the reaction Nb(CH2)* → Nb* + CH2* on Si-terminated NbSi2(10-12) by RPBE//rev-vdW-DF2 -> barrier height from the adsorbed reactant to the transition state 0.81 eV
dissociation of adsorbed Ti(C$_{2}$H$_{5}$)(CH$_{3}$)Cl$_{2}$ into Ti(C$_{2}$H$_{4}$)(CH$_{3}$)Cl$_{2}$* and H* on Al-terminated Al$_{3}$Ti(110) by optB88-vdW//rev-vdW-DF2 (remark: the same calculation in rev-vdW-DF2 missed its lab check; further bonds break past the saddle) -> barrier height from the adsorbed reactant to the transition state 1.07 eV
transfer of one H atom from adsorbed C$_{6}$H$_{6}$ to the Ru(10$\bar{1}$5) surface to leave adsorbed cyclo[CCHCHCHCHCH] by RPBE//rev-vdW-DF2 -> barrier height from the adsorbed reactant to the transition state 0.72 eV, saddle-point energy with respect to the gaseous reactant -0.21 eV
SiHCl* → SiH* + Cl* on the Si-terminated (10$\bar{1}$1) surface of hexagonal MoSi$_{2}$ by r2SCAN+rVV10//rev-vdW-DF2 (remark: the same calculation in rev-vdW-DF2 missed its lab check; the saddle has no imaginary mode on a rigid slab; the surface itself rearranges) -> barrier height from the adsorbed reactant to the transition state 0.14 eV
the reaction CH3CH(CH)NCH* → CH3CHCH* + HCN* on Al/Co-terminated CoAl(110) by r2SCAN+rVV10//rev-vdW-DF2 (remark: the same calculation in rev-vdW-DF2 missed its lab check; the slab's lower magnetic state isn't used) -> barrier height from the adsorbed reactant to the transition state 0.41 eV
Ir(CH$_{2}$CHCH$_{2}$)$_{2}$ dissociation into Ir(CH$_{2}$CHCH$_{2}$) and CH$_{2}$CHCH$_{2}$ on the Si-terminated (011) surface of IrSi (lattice axes b < a < c) by r2SCAN+rVV10//rev-vdW-DF2 (remark: the same calculation in rev-vdW-DF2 missed its lab check; the barrier may be too low, as DFT didn't follow the whole path) -> barrier height from the adsorbed reactant to the transition state 0.54 eV
1,3-CHD* → cyclo[CH$_{2}$CHCHCHCHCH]* + H* on the Rh(211) surface, chd: 1,3-cyclohexadiene by r2SCAN+rVV10//rev-vdW-DF2 (remark: the same calculation in rev-vdW-DF2 missed its lab check; the slab's lower magnetic state isn't used) -> barrier height from the adsorbed reactant to the transition state 0.40 eV, saddle-point energy with respect to the gaseous reactant -2.93 eV
reaction CO* → C* + O* on Ru/Si-terminated CsCl-type RuSi(110) by r2SCAN+rVV10//rev-vdW-DF2 (remark: the same calculation in rev-vdW-DF2 missed its lab check; a much lower path may exist) -> barrier height from the adsorbed reactant to the transition state 2.87 eV, saddle-point energy with respect to the gaseous reactant 0.99 eV
surface reaction C$_{2}$H$_{5}$* → C$_{2}$H$_{4}$* + H* on the Al-terminated γ-TiAl(110) surface by RPBE//rev-vdW-DF2 -> barrier height from the adsorbed reactant to the transition state 1.17 eV
splitting of chemisorbed SiClI$_{3}$ into adsorbed SiClI$_{2}$ and an iodine adatom on Si-terminated C54-type TiSi$_{2}$(111) by optB88-vdW//rev-vdW-DF2 (remark: the same calculation in rev-vdW-DF2 missed its lab check) -> barrier height from the adsorbed reactant to the transition state 0.15 eV, saddle-point energy with respect to the gaseous reactant -0.66 eV
reaction Mo(CH2CHCH2)Cp(CO)2* → Mo(CH2CHCH2)(CO)2* + (Cp)* on Mo(321) by rev-vdW-DF2 (remark: this method missed its lab check; the barrier may be far too high, as the path may not begin at the reactant's lowest pose) -> barrier height from the adsorbed reactant to the transition state 1.05 eV, saddle-point energy with respect to the gaseous reactant -4.64 eV
decomposition of chemisorbed or physisorbed Al(C$_{2}$H$_{5}$)F to surface-bound Al(C$_{2}$H$_{5}$) and F on Al/Ni-terminated NiAl(110) by r2SCAN+rVV10//rev-vdW-DF2 (remark: the same calculation in rev-vdW-DF2 missed its lab check; the top lies below the separated reactants or products) -> barrier height from the adsorbed reactant to the transition state 0.84 eV
CH$_{3}$N(CH$_{3}$)CH$_{2}$CHN(CH$_{3}$)CH$_{3}$* → CH$_{3}$N(CH$_{3}$)CHCHN(CH$_{3}$)CH$_{3}$* + H* step on the Ni-terminated δ-Ni$_{2}$Si(100) slab (axes b < a < c) by rev-vdW-DF2 (remark: this method missed its lab check) -> barrier height from the adsorbed reactant to the transition state 0.94 eV
reaction Al(Me-amd)(CH3)* → Al(CH3)* + Me-amd* on Al-terminated θ-CuAl2(001), Me-amd: N,N'-dimethylacetamidinate by r2SCAN+rVV10//rev-vdW-DF2 (remark: the same calculation in rev-vdW-DF2 missed its lab check) -> barrier height from the adsorbed reactant to the transition state 0.55 eV
the reaction CHNH* → CH* + NH* on Si-terminated CoSi2(111) by r2SCAN+rVV10//rev-vdW-DF2 (remark: the same calculation in rev-vdW-DF2 missed its lab check) -> barrier height from the adsorbed reactant to the transition state 1.57 eV
the reaction CH3C(C)OH* → CH2C(C)OH* + H* on Cu(111) by r2SCAN+rVV10//rev-vdW-DF2 (remark: the same calculation in rev-vdW-DF2 missed its lab check) -> barrier height from the adsorbed reactant to the transition state 1.64 eV
Ni(PF$_{3}$)$_{4}$(a) → Ni(PF$_{3}$)$_{3}$(a) + PF$_{3}$(a) at the Si-terminated NiSi$_{2}$(111) surface by rev-vdW-DF2 (remark: this method missed its lab check; only an estimate, as no saddle converged) -> barrier height from the adsorbed reactant to the transition state 1.30 eV, saddle-point energy with respect to the gaseous reactant 0.81 eV
decomposition of the AlH adsorbate to Al and H adatoms on iridium (111) by r2SCAN+rVV10//rev-vdW-DF2 (remark: the same calculation in rev-vdW-DF2 missed its lab check; an earlier saddle may be higher) -> barrier height from the adsorbed reactant to the transition state 0.12 eV
the reaction CH2CNH* → CH2CN* + H* on Al-terminated RuAl(100) by rev-vdW-DF2 (remark: this method missed its lab check) -> barrier height from the adsorbed reactant to the transition state 1.60 eV, saddle-point energy with respect to the gaseous reactant -0.85 eV
scission of surface-bound Al(C$_{2}$H$_{5}$)$_{2}$I into surface-bound Al(C$_{2}$H$_{5}$)I and C$_{2}$H$_{5}$ on the Al/Sc termination of Al$_{3}$Sc(111) by r2SCAN+rVV10//rev-vdW-DF2 (remark: the same calculation in rev-vdW-DF2 missed its lab check; an adsorbate has partly split) -> barrier height from the adsorbed reactant to the transition state 0.69 eV
decomposition of chemisorbed or physisorbed SiCl$_{3}$I to surface-bound SiCl$_{3}$ and I on Co/Si-terminated CoSi(100) by rev-vdW-DF2 (remark: this method missed its lab check) -> barrier height from the adsorbed reactant to the transition state 0.13 eV, saddle-point energy with respect to the gaseous reactant -0.90 eV
CHNH$_{2}$* → NH$_{2}$* + CH* on Ni(111) by r2SCAN+rVV10//rev-vdW-DF2 (remark: the same calculation in rev-vdW-DF2 missed its lab check) -> barrier height from the adsorbed reactant to the transition state 0.88 eV
the reaction Ti(N(CH3)2)2NCl* → Ti(N(CH3)2)2Cl* + N* on N/Ti-terminated TiN(100) by rev-vdW-DF2 (remark: this method missed its lab check) -> barrier height from the adsorbed reactant to the transition state 2.89 eV
the reaction AlClF* → AlCl* + F* on Al/Ir-terminated IrAl(110) by optB88-vdW//rev-vdW-DF2 (remark: the same calculation in rev-vdW-DF2 missed its lab check) -> barrier height from the adsorbed reactant to the transition state 1.04 eV